Calculated properties

Zn3S2Se (P21, #4), substitutional P on the S site (P_S) (site 1 of 2), 1 in every 8 substituted | RPBE (remark: doubtful) | net μ_spin per cell 0.285 μ_B | largest local spin magnetic moment μ_spin 0.058 μ_B
HfSn3S8 (R-3m, #166), substitutional Bi on the S site (Bi_S) (next to 3 Sn), 1 in every 32 substituted | DFT-PBEsol (remark: doubtful) | net μ_spin per cell 0.021 μ_B | largest local spin magnetic moment μ_spin 0.002 μ_B
Cd3SSe2 (Cm), As substituting for S (site 1 of 2), 1 in 6 | BLYP (remark: doubtful: the moment doesn't fit the electron count, so bands are partly filled on this k-mesh) | net μ_spin per cell 0.756 μ_B | largest local spin magnetic moment μ_spin 0.349 μ_B
Li4NF (I41/a, #88), substitutional C on the N site (C_N), 1 in every 8 substituted | DFT-PBE | net μ_spin per cell 1 μ_B | largest local spin magnetic moment μ_spin 0.200 μ_B
zinc blende indium arsenide (F-43m, #216), neutral interstitial As (As_i), 32-site supercell | DFT-r2SCAN | net μ_spin per cell 0.926 μ_B | largest local spin magnetic moment μ_spin 0.133 μ_B
tetragonal magnesium fluoride, neutral vacancy on the Mg sublattice (V_Mg), 24-site supercell | DFT-r2SCAN | net μ_spin per cell 2 μ_B
In2GaAlAs4 (R3m, #160), neutral Ga on the As site (Ga_As) (next to 1 Al and 3 In), 32-site supercell | DFT-HSE06 (remark: doubtful) | net μ_spin per cell 0.495 μ_B | largest local spin magnetic moment μ_spin 0.093 μ_B
Hf4ZrTi3S16 (P-3m1, #164), neutral vacancy on the Hf sublattice (V_Hf) (site 2 of 2), 24-site supercell | optB88-vdW (remark: doubtful) | net μ_spin per cell 2.024 μ_B | largest local spin magnetic moment μ_spin 0.305 μ_B